Al(111) on LaScO3(100) (orthorhombic perovskite structure) by r2SCAN+rVV10 with HSE06 band edges → n-type SBH 1.80 eV
Hf3Si2(100) deposited on SrNb2O6(101) by r2SCAN+rVV10 → shortest film–substrate distance 2.01 angstrom, interface dipole -0.86 eV
4H-SiC(0001) covered by LaRu2 by r2SCAN → interface energy per unit area 0.82 J/m²
GaAs(100) covered by W by r2SCAN with HSE06 band edges (remark: this method failed a lab check: a barrier's change between two contacts on one III–V crystal; this method failed a lab check: a barrier's change between two nitrides or other such compounds on Si or Ge) → n-type SBH 0.71 eV, p-type SBH 0.51 eV; vs experiment: W on GaAs: Schottky barrier for electrons 0.8 eV (300 K, n-type; average where reported values spread)
Co replacing Ti at the interface between C49-TiSi2(010) and Si(001), areal density 1.69 × 10¹⁴ cm⁻² by HSE06 (remark: another sort of site lies lower; the contact is strongly strained; a lone dopant may differ; an idealized interface; the same calculation in r2SCAN failed its lab check) → interfacial interstitial energy relative to the main interface site 0.05 eV, layer-resolved impurity site energy, titanium site, atomic layer 2 of C49-TiSi2, vs. main interface site 0.00 eV, relative substitution energy, Ti site, C49-TiSi2 bulk, vs. main interface site 1.68 eV
Ge(100) covered by AuGa2 by r2SCAN with HSE06 band edges (remark: this method failed its lab check) → n-type SBH 0.67 eV, p-type SBH -0.02 eV
BaWO4(001) deposited on InP(100) by r2SCAN+rVV10 → separation work 0.81 J/m², shortest film–substrate distance 2.37 angstrom, interface dipole -0.88 eV
PdAs2(111) deposited on AgYTe2(101) by r2SCAN+rVV10 → shortest film–substrate distance 2.70 angstrom, interface dipole -0.35 eV